{"compound": "Au4BiGa2SbSn4", "space_group": "P-42m, tetragonal", "method": "RPBE+SOC", "remark": "doubtful: it includes the strain energy of another functional's geometry", "E_mix (ref. Au2GaSn2Sb and Au2GaSn2Bi, both P-4m2) [meV/atom]": -0.069}